Computed values

- Al1 La1 Zn3 in I4mm, No. 107: PET-OMat-S (machine-learned potential) bulk modulus B0 67 GPa